DFT results

crystal & theory & remark & effective work function [eV] \\
\hline
Pd3Ir/a-ZrO2 & r2SCAN meta-GGA & a learned potential made the glass; this method failed a lab check: effective work function on HfO₂ & 4.812 \\
crystalline Cr3Be/a-ZrO2, interfacial oxygen 2 nm⁻² & r2SCAN meta-GGA & a learned potential made the glass; this method failed its lab check & 3.993 \\
crystalline Hf/a-HfSiO4, interfacial oxygen 4.5 nm⁻² & r2SCAN meta-GGA & a learned potential made the glass; this method failed its lab check & 3.958 \\
crystalline Zr3WN4 on amorphous HfO2 with 4.5 O/nm² between them & r2SCAN meta-GGA & a learned potential made the glass; this method failed its lab check & 4.332 \\
Ni3Zr/a-ZrO2 & r2SCAN meta-GGA & a learned potential made the glass; this method failed a lab check: effective work function on HfO₂ & 3.995 \\
crystalline MoPt/a-ZrO2, interfacial oxygen 4.5 nm⁻² & r2SCAN meta-GGA & a learned potential made the glass; this method failed its lab check & 4.849 \\
crystalline CdNb/a-ZrO2, interfacial oxygen 4.5 nm⁻² & r2SCAN meta-GGA & a learned potential made the glass; this method failed its lab check & 4.003 \\
Ca3Sr/a-HfO2 & r2SCAN meta-GGA & a learned potential made the glass; this method failed a lab check: effective work function on HfO₂ & 3.291 \\